Formula, Space group, Theory, Result
LiMgPdSn-type VMnCoAl, -, DFT-r2SCAN, density 6.92 g/cm³; energy above competing phases 91 meV/atom; cohesive energy 4.36 eV/atom
NiMnSe₂, "P-3m1, No. 164", DFT-r2SCAN, calculated band gap 0.2 eV